Crystal  Space group  System  Method  Defect formation energy [eV]
Si4Ge3C  P-43m, cubic  neutral germanium vacancy (V_{Ge}), 32-atom simulation cell, with respect to the elemental phases  GGA-PBE  1.80